Q: What does PBEsol give for GaNi$_2$V (space group I4/mmm) (remark: without LO-TO splitting)?
A: The highest phonon wavenumber at q = 0 (without LO–TO splitting) is 235 cm^-1.

Task: estimate the PBEsol result for CuMg$_3$Pd (space group Cmcm) (remark: without LO-TO splitting).
Answer: highest phonon wavenumber at q = 0 (without LO–TO splitting) 288 cm^-1

Q: What does PBEsol give for Au$_5$Ta (space group C2/m) (remark: without LO-TO splitting)?
A: The highest phonon wavenumber at q = 0 (without LO–TO splitting) is 161 cm^-1.

Task: estimate the PET-OMat-S (machine-learned potential) result for Pd8Cu (space group I4/mmm) (remark: without LO-TO splitting).
Answer: highest phonon wavenumber at q = 0 (without LO–TO splitting) 194 cm^-1

Task: estimate the PET-OMat-S (machine-learned potential) result for Au2Cu3 (space group I4/mmm) (remark: without LO-TO splitting).
Answer: highest phonon wavenumber at q = 0 (without LO–TO splitting) 195 cm^-1

Task: estimate the MACE-MPA-0 (machine-learned potential) result for Ag$_2$RhSr$_4$ (space group C2/m) (remark: without LO-TO splitting).
Answer: highest phonon wavenumber at q = 0 (without LO–TO splitting) 126 cm^-1

Q: What does EAM (force field) give for Ag$_4$Al (space group I4/m) (remark: without LO-TO splitting)?
A: The highest phonon wavenumber at q = 0 (without LO–TO splitting) is 228 cm^-1.

Task: estimate the PBEsol result for Au3ZnSn3 (space group R-3) (remark: without LO-TO splitting).
Answer: highest phonon wavenumber at q = 0 (without LO–TO splitting) 156 cm^-1

Q: What does PET-OMat-S (machine-learned potential) give for Fe$_4$Ga$_4$Y$_3$ (space group I-43m) (remark: without LO-TO splitting)?
A: The highest phonon wavenumber at q = 0 (without LO–TO splitting) is 337 cm^-1.

Task: estimate the PET-MAD-S 1.6 (machine-learned potential) result for Al$_2$Mo$_4$TaW (space group R-3m) (remark: without LO-TO splitting).
Answer: highest phonon wavenumber at q = 0 (without LO–TO splitting) 307 cm^-1

Q: What does PET-OMAD-S (machine-learned potential) give for Sn2GeSi (space group Pm) (remark: without LO-TO splitting)?
A: The highest phonon wavenumber at q = 0 (without LO–TO splitting) is 346 cm^-1.

Q: What does PBEsol give for C$_4$Nb$_2$TaW (space group R3m) (remark: without LO-TO splitting)?
A: The highest phonon wavenumber at q = 0 (without LO–TO splitting) is 679 cm^-1.